Simulation summary

CuIr2 (P-3m1, #164) by PET-OMat-S (machine-learned potential) => G_VRH 135.4 GPa, E_VRH 346.3 GPa, C11 506.0 GPa, C12 176.3 GPa, C13 142.3 GPa, C33 426.0 GPa
ScAl2N3 (I-4m2) by PET-OMat-S (machine-learned potential) => G_VRH 77.60 GPa, E_VRH 201.7 GPa, C11 315.4 GPa, C12 54.83 GPa, C13 134.0 GPa, C33 235.2 GPa
ordered Mg0.2Cd0.8O (I-4, #82) by MACE-MPA-0 (machine-learned potential) => G_VRH 22.89 GPa, E_VRH 63.63 GPa, C11 119.6 GPa, C12 79.40 GPa, C13 89.30 GPa, C33 112.4 GPa
SrCaMg4P2As2 (Cm, #8) by PET-MAD-S 1.6 (machine-learned potential) => G_VRH 41.18 GPa, E_VRH 97.63 GPa, largest normal-mode wavenumber at the simulation cell's Brillouin-zone center 337.7 cm⁻¹, E_mix (ref. CaMg2PAs and SrMg2PAs, both P3m1) 5.721 meV per atom, Poisson's ratio (Voigt–Reuss–Hill average) 0.185, longitudinal wave velocity of the polycrystalline aggregate 5.853 km/s